Computed values

At the HSE level, an YTlGeBr₆(112̄0) slab [P312, trigonal] (7.2 Å slab) shows an E_vac − E_CBM of 2.90 eV.
At the PET-OMAD-S (machine-learned potential) level, La₂AuZnSi₂ [P6̄m2, hexagonal] shows a lowest optical-branch frequency at the BZ center (negative for an imaginary mode) of 51.44 cm-1.
At the GGA-PBEsol level, a chlorine-for-oxygen substitution (next to 1 Ga and 1 Si) in CTGS (Ca₃Ga₃Si₂TaO₁₄) (1/28 substitution) shows a substitutional energy of 4.61 eV.
At the SevenNet-0 (machine-learned potential) level, a La₂Cu₂O₅(100) slab [C2/m, monoclinic] (18.3 Å slab) shows a surface energy σ of 0.47 J m-2.
At the HISS level, a TiMoC(112̄0) slab [R3m, rhombohedral] (7.5 Å slab) shows a calculated Eg of 0.00 eV.
According to r2SCAN+D3(BJ)-ATM, a La₆InSn₂(101̄0) slab [P6̄2m, hexagonal] (22.6 Å slab) has a surface energy σ of 0.99 J m-2.
At the GGA-PBEsol level, the (110) surface of NbRhCoGa [F-43m] (4.3 Å film) shows a surface energy σ of 1.92 J m-2.
According to r2SCAN+SOC, InGa₂BAs₄ [R3m, rhombohedral] has an electronic DOS in a window of about ±0.4 eV centered on the Fermi energy of 0.034 states/eV per atom.
At the GGA-PBEsol level, a chromium-for-manganese substitution (site 2 of 2) in Mn₆GaGe [P6̄m2, hexagonal] (1/18 substitution) (remark: doubtful) shows an a-axis lattice constant of 5.025 Å, a cell length c of 4.102 Å, a ⟨dNN⟩ (dopant site, 12-fold coordination) of 2.546 Å and a relative change in mean atomic volume of 1.711 %.
At the r²SCAN level, MnCrIr₆ [P6̄m2, hexagonal] shows an E_f of -0.19 eV per atom.
At the HSEsol level, the (110) surface of LiCaCoH6 [F-43m] (7.1 Å film) shows an E_vac − E_CBM of 2.42 eV.
According to r²SCAN, an iron-for-manganese substitution (next to 1 Ag, 5 Mn and 8 Pd) in Mn₄Pd₅Ag [P4/mmm, tetragonal] (with 12.5% iron) (remark: not the ground state) has an electronic DOS in a window of about ±0.4 eV centered on the Fermi energy of 0.399 states/eV per atom, a spin polarization around the Fermi energy of -35.73 %, a net magnetic moment of the simulation cell (spin only) of 36.06 μ_B and a largest single-site spin moment (m_max) of 4.266 μ_B.
According to HSE12+SOC, Ta₃Nb₃Mo₂ [R3̄m, rhombohedral] has an average volume per atom of 17.2 Å3/atom.
According to TASK, an arsenic-for-sulfur substitution (site 2 of 5) in NbW₂S₅Te [Cm, monoclinic] (with 20% arsenic) has an electronic DOS in a window of about ±0.4 eV centered on the Fermi energy of 0.451 states/eV per atom.
At the r2SCAN+rVV10 level, neutral antisite platinum on the cobalt sublattice (next to 2 Co, 6 Ni and 4 Pt) in Co₃Pt₂Ni₃ [P4̄m2, tetragonal] (32-atom simulation cell, with respect to the elemental phases) (remark: doubtful: it includes the strain energy of another functional's geometry) shows an E_form of 0.12 eV.
At the LMBJ level, Sr₂Ca₂S₃O [Imm2, orthorhombic] shows an effective mass of electrons of 0.54 m₀.